[r2SCAN+rVV10] P63/mmc Ti3AlC2(0001) on F-43m InSb(111)B, fit 2: minimum distance across the interface d_min = 2.82 Å, interface dipole (ID) = -0.252 eV
[r2SCAN+rVV10] c-BN(110)/cubic C(111) interface, lattice match 3: minimum distance across the interface d_min = 1.44 Å